Simulation summary

Within HISS, ScAu2Ga (Fm-3m, cubic) is found to have a DOS near E_F (about ±0.2 eV) of 0.323 states/eV per atom and a Fermi velocity averaged over the Fermi surface of 9.660 10⁵ m/s. Ti3C2N (I4/mmm, tetragonal) was studied in PET-OMAD-S (machine-learned potential), where its elastic stiffness c44 equals 140.3 GPa, its Poisson's ratio (Voigt–Reuss–Hill average) equals 0.237, its longitudinal sound velocity v_l (polycrystalline) equals 9.644 km/s, its v_t (polycrystal) equals 5.659 km/s and its Debye characteristic temperature from elastic data equals 876.7 K. MgTl2SiSe4 (I-42m, tetragonal) was studied in PET-OMat-S (machine-learned potential) (remark: without LO-TO splitting), where its highest Γ-point phonon frequency equals 398 1/cm. TiMoS3Se (P3m1, trigonal) was studied in optPBE-vdW, where its formation enthalpy equals -1.08 eV per atom. Within PET-OMAD-S (machine-learned potential), ScPt2Al3 (P6/mmm, hexagonal) (on the lattice of YPt2Al3) is found to have a lowest zone-centre optic mode frequency (negative when imaginary) of -64.18 1/cm. Within HISS, CdZnPb2Sb4 (I-4) is found to have a DOS near E_F (about ±0.2 eV) of 0.015 states/eV per atom. Within PBEsol, WC-type vanadium nitride (P-6m2, hexagonal) is found to have a formation enthalpy of -1.38 eV per atom. In the lab, VN (Fm-3m) shows a formation enthalpy of -52 kcal/mol, or -1.13 eV/atom (298 K). Within PBEsol, V4CuZn (P4/mmm) (remark: doubtful: the cell is unstable against strain in DFT) is found to have an elastic stiffness c11 of 286.2 GPa, an elastic stiffness c12 of 127.5 GPa, an elastic stiffness c13 of 126.1 GPa, an elastic stiffness c33 of 291.5 GPa and an elastic stiffness c44 of 90.25 GPa. Within r²SCAN, In2Ga3BN6 (Pmm2, orthorhombic) is found to have a harmonic mean of the directional hole effective masses of 0.363 m_e. Within PBEsol, Lu2Mn3NiGa4 (C222) (remark: not the ground state) is found to have a ρ of 8.889 g/cc, an average nearest-neighbor distance ⟨d_NN⟩ of 2.528 Å, a cell parameter a of 5.405 Å, a b-axis lattice constant of 10.90 Å, a lattice constant c of 5.405 Å and an avg. NN distance at the Ga site (5 neighbors) of 2.432 Å. Within r²SCAN, Ti2TaN3 (I4/mmm, tetragonal) is found to have a DOS near E_F (about ±0.2 eV) of 0.423 states/eV per atom, a G_Hill of 181.4 GPa, a Young's modulus (Voigt–Reuss–Hill average) of 455.7 GPa, an elastic stiffness c11 of 541.9 GPa, an elastic stiffness c12 of 250.3 GPa and an elastic stiffness c13 of 139.1 GPa. Within LDA, ordered Ga2S2Te0.5Se0.5 (Imm2, orthorhombic) (remark: doubtful) is found to have an electron band mass of 0.43 m_e. Within GAM, Sc2AlN3 (I4/mmm, tetragonal) (+1.5% uniaxial strain along [001]) is found to have a calculated lowest direct band-gap energy E_dir of 0.479 eV. Within LDA, titanium ditelluride (TiTe2) (Fd-3m, cubic) is found to have a lowest zone-centre optic mode frequency (negative when imaginary) of 77.90 1/cm. YSc2In3TeS5 (Cm, monoclinic) was studied in PBEsol, where its electron band mass equals 0.73 m_e. Within PET-OMAD-S (machine-learned potential), GaAl3As3Bi (R3m) is found to have a G_Hill of 29.81 GPa, a Young's modulus (Voigt–Reuss–Hill average) of 76.22 GPa, an elastic stiffness c11 of 103.5 GPa, an elastic stiffness c12 of 38.03 GPa, an elastic stiffness c13 of 31.80 GPa and an elastic stiffness c33 of 105.7 GPa.